At the PBEsol level, TiNb (space group P3m1) shows a formation energy of 0.2 eV/atom. According to PBE+D3, GaAlPBi (space group P1) (remark: doubtful: it includes the strain energy of another functional's geometry) has a formation energy of -0.1 eV/atom.